DFT results

Compound & Symmetry & System & Theory & Result \\
\hline
trigonal Ti$_2$C & No. 166 & - & DFT-r2SCAN & shear modulus 69 GPa; Young's modulus 179 GPa \\
tetragonal LuGa$_3$(NO$_2$)$_4$(NO$_3$)$_{16}$ & No. 82 & - & HSE06+D3 & calculated band gap 3.90 eV \\
Co3Al2B2 & Cmmm & (111) surface & r2SCAN+rVV10 & work function 4.99 eV \\
monoclinic W$_5$Mo$_7$ & No. 10 & - & DFT-r2SCAN & net magnetic moment 0.00 μB/atom \\
Ta2CrB2 & P4/mbm & - & DFT-r2SCAN & bulk modulus 295 GPa \\
monoclinic Sc$_4$SnO & No. 15 & - & DFT-r2SCAN & shear modulus 42 GPa; Young's modulus 108 GPa \\
tetragonal KAg$_9$Zn$_2$ & No. 141 & - & DFT-r2SCAN & density 8.26 g/cm³; energy above competing phases 31 meV/atom; cohesive energy 2.46 eV/atom; states at Fermi level 0.32 per eV per atom \\
trigonal CoGa$_{15}$Si$_{16}$O$_{48}$ & No. 157 & - & DFT-r2SCAN & density 4.23 g/cm³; energy above competing phases 95 meV/atom; cohesive energy 5.66 eV/atom \\